DFT results

According to ωB97M-V//ωB97X-D3(BJ), gaseous MoI4 (name: molybdenum tetraiodide) (remark: the singlet is spin-contaminated, so the true gap is probably about twice this) has a S–T gap E_singlet − E_triplet (without ZPVE) of 0.31 eV.

At the PBE0-D3(BJ)//ωB97X-D3(BJ) level, gaseous Rh(OMe)2⁻ (triplet, rearranged, anion of: dimethoxorhodium) shows a S–T gap E_singlet − E_triplet (without ZPVE) of 0.38 eV.